{"formula": "CrRbS2O8", "sg": "P-3, no. 147", "xc": "OFR2", "largest local magnetic moment (spin contribution) [μB]": 2.786}